Calculations on trigonal SnAl$_{7}$Se$_{6}$S$_{2}$ in P3m1 (close pair) with rev-vdW-DF2 yield a theoretical ε(lowest unoccupied) − ε(highest occupied) of 0.000 eV.

With DFT-LDA, we obtain for a (11$\bar{2}$0)-oriented surface of trigonal tin carbide (SnC) in P3m1 (3.5 Å film) an EA of 4.15 eV.

Calculations on yttrium replacing thorium (YTh) (14-fold site) in tetragonal Al$_{2}$Th$_{3}$ in P4/mbm (1 in 18) with r2SCAN meta-GGA (remark: doubtful: the cells may differ in a second way, such as a distortion that only some of them made, so their differences needn't come from the stated change) yield a length of lattice vector a of 8.035 angstrom, a cell length c of 4.344 angstrom, an avg. dopant–NN distance (14 neighbors) of 3.670 angstrom and an atomic volume change ΔΩ/Ω$_{0}$ of 1.747 %.

Calculations on a neutral Cu interstitial in WMoS2Te2 in P-6m2 (24-atom cell, from the pure elements) with rev-vdW-DF2 yield a defect formation enthalpy ΔH$_{f}$ of 1.53 eV.

Calculations on a (001)-oriented tetragonal lanthanum niobate surface (5.9 Å film) with DFT (PBE) yield a valence band maximum below the vacuum level of 6.82 eV.

Calculations on a (11$\bar{2}$0)-oriented rhombohedral Ge$_{3}$Si surface in R3m (6.0 Å film, hydrogen-capped) with HSE06@PBE yield an EA of 3.02 eV.

Calculations on germanium replacing gallium (GeGa) in trigonal Al$_{2}$Ga in P$\bar{3}$m1 (1 in 9) with DFT (PBEsol) (remark: doubtful) yield an electronic DOS in a window of about ±0.4 eV centered on the Fermi energy of 0.301 states/eV per atom.

Calculations on hexagonal FeNi in P$\bar{6}$m2 with DFT-LDA (remark: doubtful: it includes the strain energy of another functional's geometry) yield a ΔE$_{f}$ of 0.04 eV per atom.

Calculations on a neutral Ti-on-Mo antisite (site 1 of 2) in TiMo2ReS8 in Pmm2 (24-atom cell, from the pure elements) with MACE-MPA-0 (machine-learned potential) (remark: doubtful: it includes the strain energy of another functional's geometry) yield a defect formation enthalpy ΔH$_{f}$ of -1.16 eV.

With r2SCAN meta-GGA, we obtain for a neutral cadmium monovacancy (VCd) in trigonal Zn$_{3}$CdS$_{2}$Se$_{2}$ in P3m1 (32-atom cell) a theoretical largest eigenvalue gap in the neighborhood of the Fermi level of 1.756 eV and a theoretical ε(lowest unoccupied) − ε(highest occupied) of 0.000 eV.

With DFT (PBE), we obtain for the (010) surface of Sc2Nb2AuAg in Cm (4.5 Å film) a work function Φ of 3.60 eV.

With DFT (PBEsol), we obtain for a (100)-oriented tetragonal rutile vanadium dioxide surface (11.3 Å film) a surface energy of 0.70 J m⁻².

Calculations on a neutral aluminum monovacancy (VAl) in tetragonal AlInN$_{2}$ in I$\bar{4}$2d (32-atom cell) with DFT (PBE) yield a net spin magnetic moment per cell of 3 μ_B.

Calculations on a (010)-oriented orthorhombic MnNa$_{2}$Cl$_{4}$ surface in Pbam (5.9 Å film) with revPBE (remark: doubtful: it includes the strain energy of another functional's geometry) yield a surface energy of 0.21 J m⁻².

With SevenNet-0 (machine-learned potential), we obtain for monoclinic Pd$_{4}$CoFe in Cm an incompressibility of 152 GPa.

Calculations on orthorhombic NbTaAsP in Imm2 with rev-vdW-DF2 yield an electronic DOS in a window of about ±0.2 eV centered on the Fermi energy of 0.147 states/eV per atom.

With DFT-LDA, we obtain for neutral phosphorus on the gallium site (PGa) in trigonal GaBP$_{2}$ in P3m1 (36-atom cell, from the pure elements) (remark: doubtful: it includes the strain energy of another functional's geometry) a defect formation enthalpy ΔH$_{f}$ of 1.39 eV.

Calculations on orthorhombic Ti$_{2}$ZrHfO$_{8}$ in C222 with AM05+U yield a theoretical band-gap energy of 2.53 eV.

Calculations on orthorhombic NiPtTi$_{2}$Si$_{2}$ in Pmn2$_{1}$ with DFT (PBEsol) yield a cell volume per atom of 13.7 Å^3/atom.

With PET-OMat-S (machine-learned potential), we obtain for a neutral selenium monovacancy (VSe) (next to 3 Sn) in trigonal Sn$_{2}$HfS$_{4}$Se$_{2}$ in P3m1 (36-atom cell, from the pure elements) (remark: doubtful: it includes the strain energy of another functional's geometry) a defect formation enthalpy ΔH$_{f}$ of 1.04 eV.

Calculations on a (010)-oriented surface of monoclinic HZO (HfZrO$_{4}$) in Pc (10.5 Å film) with HSE06 hybrid DFT (remark: doubtful: the cells may differ in a second way, such as a distortion that only some of them made, so their differences needn't come from the stated change) yield an EA of 2.75 eV.

Calculations on a (100)-oriented orthorhombic NiZrSi$_{2}$ surface in Pmn2$_{1}$ (7.7 Å film) with DFT (PBEsol) yield a mean nearest-neighbour (NN) spacing of 2.408 angstrom, a vertical distance between the film's topmost and bottommost nuclei of 6.027 angstrom and a shortest nearest-neighbor distance of 2.280 angstrom.

Calculations on a (11$\bar{2}$0)-oriented rhombohedral Ga$_{5}$PAs$_{4}$ surface in R3m (8.1 Å film) with DFT (PBE) yield a surface energy of 0.57 J m⁻².

In the lab, bulk ZnAl2S4 (layered hexagonal) shows a band gap of 4.36 eV. Calculations on a sheet of ZnAl2S4 in R3m (2 layers) with PBE+D3(BJ) yield a theoretical band-gap energy of 0.00 eV.

Calculations on a (001)-oriented tetragonal ZnMgO$_{2}$ surface in I4$_{1}$/amd (10.6 Å film) with DFT (PBEsol) yield a valence band maximum below the vacuum level of 4.53 eV.

Calculations on a (100)-oriented monoclinic TiHfGe$_{2}$Si$_{2}$ surface in C2 (8.8 Å film) with DFT (PBE) yield an electronic DOS in a window of about ±0.2 eV centered on the Fermi energy of 0.504 states/eV per atom.

Experimentally, CaO (Fm-3m) has a mean surface energy of 1.31 J/m² (298 K, surface enthalpy). With DFT (PBE), we obtain for the (110) surface of rock-salt CaO in Fm-3m (3.4 Å film) a surface energy of 1.15 J m⁻².

Calculations on hexagonal Ag$_{3}$Zn in P6$_{3}$/mmc with MACE-MPA-0 (machine-learned potential) yield a cell volume per atom of 17.1 Å^3/atom.

With DFT (PBEsol), we obtain for a (001)-oriented film of Ni$_{2}$V (about 8 Å thick) a work function Φ of 5.01 eV.

With optB88-vdW, we obtain for a neutral C-on-N antisite in Hf3C2N in I4/mmm (30-atom cell, from the pure elements) (remark: doubtful: it includes the strain energy of another functional's geometry) a defect formation enthalpy ΔH$_{f}$ of 1.98 eV.

Calculations on orthorhombic Ni$_{5}$Fe$_{3}$ in Amm2 with DFT (PBEsol) yield an electronic DOS in a window of about ±0.4 eV centered on the Fermi energy of 1.070 states/eV per atom, a near-E$_{F}$ spin polarization of -47.55 % and a maximum spin magnetic moment on a single atom of 2.477 μ_B.

With PBE0, we obtain for monoclinic Ru$_{2}$TeSe$_{3}$ in P2$_{1}$ (remark: doubtful: it includes the strain energy of another functional's geometry) a mixing enthalpy with respect to Pa$\bar{3}$ RuTe$_{2}$ and Pa$\bar{3}$ RuSe$_{2}$ of 32.96 meV per atom.